Benchmark for CaF2 (Pnma)

Bulk modulus. In the lab it is 74.5 GPa (PbCl2 type). Calculations give 81 GPa with AFQMC on the volume (with the RPA's size correction), 79.85 GPa with DFT-PBEsol, 89.04 GPa with PET-MAD-S 1.6+D3(BJ) (machine-learned potential), 85 GPa with DFT (r2SCAN), 75.86 GPa with PET-OMAD-S (machine-learned potential), 103.5 GPa with DFT (LDA) and 92 GPa with r2SCAN+rVV10.